{"compound": "Pt3TiS6Se2", "space_group": "No. 156", "system": "-2.4% biaxial strain in the (0001) plane", "method": "vdW-DF", "density of states N(E) averaged over approximately EF ± 0.4 eV [states/eV per atom]": 0.197}